Calculated properties

crystal; symmetry; case; theory; remark; result
ZrSSe; No. 12; +1.5% [010] uniaxial strain; PBE+D3(BJ); without LO-TO splitting; top optical phonon 307 cm⁻¹
CrAg₄NaO₄; No. 59; -; PBE+U; -; largest spin moment on one atom 2.890 μB
GaReBe₄; No. 216; +1% [111] uniaxial strain; DFT-PBEsol; -; "lattice constant a 6.173 Å; density 8.246 g/cm³; mean distance to the nearest neighbour 2.264 Å; shortest distance from Re to its first shell of neighbours 2.541 Å; longest distance from Re to its first shell of neighbours 2.673 Å; mean transverse strain -0.429 %"
WMoS4; -; sheet; DFT-PBE; without LO-TO splitting; top optical phonon 447 cm⁻¹
NiZn; P4/mmm; on the lattice of PdZn; MS2; -; net moment 0.00 μB per atom
ReAsF; No. 187; pressure: 1.5 GPa; PBE+D3(BJ); -; change in volume -1.854 %
MoW₃O₁₂; No. 107; pressure: 6 GPa; MACE-MPA-0 (machine-learned potential); -; volume 14.0 Å³ per atom
GaCoO3; Pm-3m; -; DFT-r2SCAN; doubtful; largest spin moment on one atom 1.595 μB
cubic calcium fluoride; -; -3% (001) biaxial strain; PET-OMat-S (machine-learned potential); -; "energy relative to the unstrained cell 14.35 meV/atom; mean in-plane stress, positive in tension -5.666 GPa"
ZrNi2; Fd-3m; -; DFT-PBEsol; -; energy of formation -0.43 eV per atom
Pb₃S₂Se; No. 63; -; DFT-PBE; doubtful: the cells may differ in a second way, such as a distortion that only some of them made, so their differences needn't come from the stated change; "density 7.530 g/cm³; mean distance to the nearest neighbour 2.992 Å"
CdSnSSe; P4/mmm; -; PET-MAD-S 1.6 (machine-learned potential); without LO-TO splitting; top optical phonon 130 cm⁻¹